Computed values

Within r2SCAN+rVV10, a surface Cu atom (bonded to 9 Cu, and to Si of the adsorbate; level with the adsorbate-free surface's top heavy atom) beside reacted SiH2Br2 (split into BrH2Si (on Cu) and Br (on Cu)) on uncovered (111) face of copper (at a coverage of 1.14/nm²) (remark: other products may be lower) is found to have a lower end of the Cu–Cu bond-length range of 2.49 angstrom, a maximum Cu–Cu bond length of 2.57 angstrom and a Cu(surface)-Si(adsorbate) bond distance of 2.31 angstrom.